Task: estimate the r²SCAN result for Co1 Ni3 Si4 Zr2 in P-4m2, #115.
Answer: average Bader charge of Zr 1.71 e, average Bader charge of Co -0.61 e, average Bader charge of Ni -1.18 e and average Bader charge of Si 0.18 e

Q: What does r²SCAN give for LiBa3Re2O9 in P-3m1?
A: The average Bader charge of Li is 0.92 e, the average Bader charge of Ba is 1.60 e, the average Bader charge of Re is 2.62 e and the average Bader charge of O is -1.22 e.

Task: estimate the r²SCAN result for Cu1 Ge1 Zr4 in I422, #97.
Answer: average Bader charge of Zr 0.75 e, average Bader charge of Cu -1.28 e and average Bader charge of Ge -1.72 e

Task: estimate the r2SCAN+U result for Cu1 F4 Rb2 in Cmce, #64.
Answer: average Bader charge of Rb 0.90 e, average Bader charge of Cu 1.40 e and average Bader charge of F -0.80 e

Task: estimate the r2SCAN+U result for Al3 La4 Ni1 O12 in I4/mmm, #139.
Answer: average Bader charge of La 2.16 e, average Bader charge of Ni 1.50 e, average Bader charge of Al 2.59 e and average Bader charge of O -1.49 e

Q: What does r²SCAN give for Au4 Ga2 Mg3 in C2/m, #12?
A: The average Bader charge of Mg is 1.62 e, the average Bader charge of Au is -1.41 e and the average Bader charge of Ga is 0.38 e.

Q: What does r²SCAN give for Al2 As2 O7 Sr1 in R32, #155?
A: The average Bader charge of Sr is 1.72 e, the average Bader charge of Al is 2.56 e, the average Bader charge of As is 1.77 e and the average Bader charge of O is -1.49 e.

Task: estimate the r2SCAN+U+rVV10 result for Cl5 Co1 Pb1 Rb1 in C2/c, #15.
Answer: average Bader charge of Rb 0.88 e, average Bader charge of Pb 1.35 e, average Bader charge of Co 1.24 e and average Bader charge of Cl -0.69 e

Task: estimate the r²SCAN result for Mg4RhPt3 in P4/mmm.
Answer: average Bader charge of Mg 1.62 e, average Bader charge of Rh -1.57 e and average Bader charge of Pt -1.63 e

Task: estimate the r2SCAN+U+rVV10 result for Cl2 H6 Mn1 N2 in C2/m, #12.
Answer: average Bader charge of Mn 1.47 e, average Bader charge of N -1.21 e, average Bader charge of H 0.42 e and average Bader charge of Cl -0.78 e

Q: What does r2SCAN+U give for C4 Mn3 Na1 O12 in R32, #155?
A: The average Bader charge of Na is 0.91 e, the average Bader charge of Mn is 1.72 e, the average Bader charge of C is 2.39 e and the average Bader charge of O is -1.30 e.

Q: What does r²SCAN give for Ge1 Ni6 Zn5 in Cmmm, #65?
A: The average Bader charge of Ni is -0.22 e, the average Bader charge of Zn is 0.26 e and the average Bader charge of Ge is 0.05 e.